Calculated properties

According to HSE06, the (11-20) surface of MgLaPd4In2 in R-3m (4.5 Å film) has an average DOS within approximately ±0.2 eV of the Fermi level of 0.390 states/eV per atom.